Mg1 P1 Te1 Y1 (Pnma), (101) slab by r²SCAN+rVV10 -> ionization potential 4.2 eV